Mg3YRhNi7 [Cm], Cd incorporated on the Mg sublattice (CdMg) (next to 1 Mg, 9 Ni, 3 Rh and 3 Y), 1 of 9 replaced by AM05 (remark: doubtful: it includes the strain energy of another functional's geometry) → substitution energy 0.42 eV
2H-molybdenum(IV) selenide, Zr incorporated on the Mo sublattice (ZrMo), 1 of 8 replaced by LDA (remark: doubtful: it includes the strain energy of another functional's geometry) → substitution energy -0.40 eV
Ta2N [P-31m], Pb substituting for Ta, 1 in 18 by HSE06 → substitution energy 5.17 eV
Na5NpO6 [C2/m], Cl incorporated on the O sublattice (ClO) (site 1 of 2), 1 of 18 replaced by PBEsol (remark: doubtful) → substitution energy 0.74 eV
Nb4VC5 [C2/m], Si incorporated on the C sublattice (Si_C) (next to 4 Nb and 2 V), 1 of 15 replaced by HSE06 → substitution energy 2.09 eV
InNbO4 (indium orthoniobate) [C2/m], Lu incorporated on the In sublattice (LuIn), 1 of 6 replaced by HSE06 (remark: doubtful: it includes the strain energy of another functional's geometry) → substitution energy -5.29 eV
Sc2InN3 [P4/mmm], S substituting for N (next to 1 In and 5 Sc), 1 in 24 by PET-MAD-S 1.6 (machine-learned potential) → substitution energy 0.82 eV
rock-salt CdS [Fm-3m], Ti substituting for Cd, 1 in 27 by r²SCAN+rVV10 (remark: doubtful: it includes the strain energy of another functional's geometry) → substitution energy -1.38 eV
Ni3Zn4 [P63/m], Au substituting for Zn (next to 9 Ni and 3 Zn), 1 in 16 by r2SCAN → substitution energy 0.60 eV
orthorhombic lanthanum gallium oxide, Sc incorporated on the La sublattice (ScLa), 1 of 8 replaced by r2SCAN (remark: doubtful: it includes the strain energy of another functional's geometry) → substitution energy 1.42 eV
Zn3SSe2 [Cm], Sb substituting for Se (site 1 of 4), 1 in 12 by HSE06 → substitution energy 3.17 eV
Ca3GeS4 [Pmm2], P incorporated on the S sublattice (PS) (next to 2 Ca and 4 Ge), 1 of 16 replaced by LDA (remark: doubtful: it includes the strain energy of another functional's geometry) → substitution energy 1.92 eV
Mg2SiO4 (dimagnesium silicate) [P-3m1], Bi incorporated on the Si sublattice (BiSi), 1 of 6 replaced by r2SCAN → substitution energy 8.21 eV
InGa3N2As2 [R3m], C incorporated on the N sublattice (CN) (next to 3 Ga and 1 In), 1 of 8 replaced by LDA (remark: doubtful: it includes the strain energy of another functional's geometry) → substitution energy 1.72 eV
NaCl-type scandium monosulphide, Ni incorporated on the Sc sublattice (NiSc), 1 of 16 replaced by PBEsol (remark: doubtful) → substitution energy 2.02 eV
Ge2Bi2Te5 [R3m], Zn incorporated on the Bi sublattice (ZnBi) (site 2 of 2), 1 of 8 replaced by LDA → substitution energy -0.06 eV